Computed values

PET-MAD-S 1.6+D3(BJ) (machine-learned potential) predicts that BaCa2F6 (P-3m1) (P-3m1 order with 17% unlike pairs) has an energy relative to the P-3m1 order with 33% unlike pairs of -3.570 meV/atom.
PET-MAD-S 1.6 (machine-learned potential) predicts that Ga3Te2S (P-3m1) (P3m1 order with 17% unlike pairs) (remark: doubtful: a label or description may not fit the structure that was computed) has an energy relative to the P-3m1 order with 33% unlike pairs of -5.058 meV/atom.